First-principles data

aniline adsorbed on α-quartz SiO2(10-10) with 7.6 vicinal silanols per nm², undissociated, 0.76 molecules/nm²
functional: r²SCAN+rVV10
surface preparation energy (distortion to the adsorption geometry): 0.29 eV
adsorbate distortion energy: 0.07 eV
E_int between the deformed adsorbate and surface: -1.14 eV
change in nonlocal dispersion energy on adsorption: -0.30 eV

monoclinic HfO2(001)/amorphous SiO2 stack, Si atom (bonded to 4 O at 1.62 to 1.67 Å; 5.1 Å from the defect's centre; 0.6 Å into the amorphous SiO2 from the interface) at interstitial H (charge +1; 0.6 Å into the amorphous SiO2 from the interface) in a stack
functional: r²SCAN ΔSCF on HSE06 geometries
remark: atoms' shifts narrowly missed their lab check; one small model of the interface; the frozen core made Si's shifts 12% too large in test molecules
Si 2p BE shift vs. the same atom without the defect: 0.29 eV

the reaction hfac* → CF3C(O)CC(CF3)O* + H* on Al/Cu-terminated θ-CuAl2(101), hfac: hexafluoroacetylacetonate
functional: rev-vdW-DF2
remark: not checked against measurements; the surface itself rearranges
ΔEr (each adsorbed species calculated separately): 0.40 eV

pristine Rh(111), Br atom (bonded to Si, and to Rh of the surface; one of 3 alike) of intact adsorbed SiBr4, at a coverage of 1.01/nm²
functional: RPBE ΔSCF on r²SCAN+rVV10 geometries
remark: its lab check passed, but had no case like this; at best metastable, as a reacted form is lower
Br 3d5/2 core-level binding energy (CLBE, Fermi-level reference, aligned to one measured peak): 70.22 eV

bare Cu(100), C atom (in C5H5; bonded to H and 2 C, and to 2 Cu of the surface) of reacted MgCp2 (split into C5H5Mg (on Cu) and C5H5 (on Cu)), coverage 0.99 per nm²
functional: PBEsol ΔSCF on r²SCAN+rVV10 geometries
remark: not checked against measurements; other products may be lower
core-level C 1s binding-energy shift (relative to C bonded to H, 2 C and Mg in gaseous MgCp2, after adding the adsorbate-free surface's work function): -1.06 eV

amorphous oxide with a metal composition of In:Ga:Zn = 3:2:1, In atom (bonded to 6 O; 3.02 Å from the defect) at interstitial H (charge -1; as a hydroxyl; nearest metals Ga at 2.3 Å, In at 2.5 Å, Ga at 2.5 Å, In at 2.6 Å and In at 2.9 Å)
functional: LAK on r²SCAN geometries
remark: such values missed their lab check, which had only other elements; a learned potential made the glass; metals trap two of the electrons, and in HSE06 such forms are almost never as stable as charge +1; includes a lasting rearrangement of the glass; the sign means little, as η is near 1
C_Q(¹¹⁵In): 109 MHz

beta-Ga2O3, Sn-vacancy pair (SnGa–VGa), charge 0, spin 1, on the Ga site with 4 O at a mean 1.84 Å and the Ga site with 4 O at a mean 1.84 Å, about C2h symmetry, nucleus: O with 2 Ga at 1.98 Å, with the most spin, mean of 2 alike
functional: r²SCAN on HSE06 geometries
remark: in a test radical the isotropic part was over 25% off the all-electron value
isotropic ¹⁷O HFCC: -51.2 MHz
electron–nuclear dipolar coupling constant T for ¹⁷O (A∥ = A_iso + 2T): -66.0 MHz

amorphous In-Ga oxide (In:Ga = 1:2), Ga atom (bonded to 5 O; to 4 O without the defect; 2.42 Å from the defect) at interstitial H (charge +1; as a hydroxyl; nearest metals Ga at 2.4 Å, In at 2.6 Å, Ga at 3.1 Å, Ga at 3.2 Å and In at 3.2 Å)
functional: LAK on r²SCAN geometries
remark: such values missed their lab check; a learned potential made the glass; includes a lasting rearrangement of the glass
C_Q(⁷¹Ga): -11.9 MHz

orthorhombic Ni2Si [Pnma, #62], unsupported Ø 1.05 nm nanowire with [010] axial orientation, made, 30 atoms per unit cell, composition Ni20Si10
functional: PBEsol on rescaled r²SCAN geometries
remark: functionals differ widely on its moments; its moments gain little, and may vanish with more k-points
maximum atomic magnetic moment: 0.00 Bohr magnetons

cubic GaSb [F-43m, #216], Cu substituting for Ga at the Ga core of a 30° Shockley partial, Burgers vector 1/6⟨112⟩, line along ⟨110⟩, glide plane (111), core structure: glide set, with its core atoms paired along the line, one defect per 17.3 Å of line
functional: r2SCAN
dNN(Cu) at the dislocation core, q = 0: 2.45 angstrom
q_Löwdin(Cu) at the dislocation core, defect charge q = 0: 0.58 e
lowest-energy site to core center distance (q = 0): 0.6 angstrom
excess Voronoi volume of its most stable site in the clean dislocation core, for charge state 0: -5.2 %

MoO2Cl2 on the (321) surface of molybdenum precovered with 12.6 NH species per nm², slab cell with a surface area of 1.11 nm²
functional: rev-vdW-DF2
remark: this method missed its lab check on clean surfaces; a bond is so stretched that an adsorbate may be little more than its pieces; it may split as it lands
Ead (negative = bound): -3.47 eV

inward diffusion of F at the Al/Co-terminated CoAl(110) surface, the most weakly bound atom of an adsorbed layer of 10.3 F atoms/nm² (7 per cell), with the others left on the surface, from its most stable site on the surface to that 2.15 to 4.3 Å deep
functional: r²SCAN+rVV10 + harmonic transition-state theory on rescaled rev-vdW-DF2 geometries and vibrations
remark: not checked against measurements; the slab may have a lower magnetic state; magnetic, but relaxed without spin; metastable, as a structure with another adatom moved lies lower; the saddle leads to a state with another adatom moved
log₁₀[k(200 °C)/s⁻¹]: -34.3
log₁₀[k(300 °C)/s⁻¹]: -26.1
log₁₀[k(400 °C)/s⁻¹]: -20.4